First-principles data

full-Heusler NbNi2Sn was studied in DFT (PBEsol), where its electronic DOS in a window of about ±0.4 eV centered on the Fermi energy equals 0.717 states/eV per atom. Within r²SCAN+SOC, TaPt2Si3 [Pmc21, orthorhombic] is found to have an electronic DOS in a window of about ±0.4 eV centered on the Fermi energy of 0.282 states/eV per atom. A neutral nitrogen interstitial defect in NbPt12Zn3 [P4/mmm, tetragonal] (supercell size: 32 atoms) was studied in DFT (r2SCAN), where its electronic DOS in a window of about ±0.4 eV centered on the Fermi energy equals 0.614 states/eV per atom. CoPtCu5 [Cm, monoclinic] was studied in DFT (r2SCAN), where its electronic DOS in a window of about ±0.4 eV centered on the Fermi energy equals 0.416 states/eV per atom, its spin polarisation in the vicinity of the Fermi level equals -28.00 % and its largest on-site spin moment equals 1.960 μB. Within r²SCAN+D3(BJ), beryllium at the ruthenium position in RuO2 [Pa-3, cubic] (1 out of 8) is found to have an electronic DOS in a window of about ±0.4 eV centered on the Fermi energy of 0.510 states/eV per atom. Lithium at the copper position (site 1 of 2) in RhCu3 [I4/mmm, tetragonal] (1 out of 24) was studied in r²SCAN+rVV10, where its electronic DOS in a window of about ±0.4 eV centered on the Fermi energy equals 0.780 states/eV per atom. Within HSE12s, a neutral Ti-on-Hf antisite (next to 2 C and 4 N) in TiHfCN [Pmm2] (32-atom cell) is found to have an electronic DOS in a window of about ±0.4 eV centered on the Fermi energy of 0.233 states/eV per atom. Within hybrid DFT (HSE06), Rh6CoNiAl8 [I4/mmm] is found to have an electronic DOS in a window of about ±0.4 eV centered on the Fermi energy of 0.238 states/eV per atom. Within hybrid DFT (HSE06), MoW2Mn6Si3 [C2/m, monoclinic] is found to have an electronic DOS in a window of about ±0.4 eV centered on the Fermi energy of 0.142 states/eV per atom, a VRH shear modulus G of 181.5 GPa, a Hill Young's modulus E_H of 451.8 GPa, a maximum phonon frequency at Γ (simulation cell) of 371.4 cm⁻¹, a mixing enthalpy with respect to P4/mmm WMn2Si and P4/mmm MoMn2Si of 0.740 meV atom⁻¹ and a Poisson's ratio (Hill) of 0.244. Phosphorus at the selenium position (6-fold site) in As8Se3 [R-3m, rhombohedral] (1 out of 12) was studied in r²SCAN+D3(BJ), where its electronic DOS in a window of about ±0.4 eV centered on the Fermi energy equals 0.104 states/eV per atom. Within DFT (PBEsol), manganese on a lattice site in fcc Ti (1 out of 27) is found to have an electronic DOS in a window of about ±0.4 eV centered on the Fermi energy of 1.627 states/eV per atom, a spin polarisation in the vicinity of the Fermi level of -0.68 %, a total magnetization of the cell of 2.586 μB and a largest on-site spin moment of 2.753 μB. Within hybrid DFT (HSE06), a neutral Zr vacancy (site 1 of 4) in Zr4NbCN4 [Cm] (30-atom cell) is found to have an electronic DOS in a window of about ±0.4 eV centered on the Fermi energy of 0.214 states/eV per atom.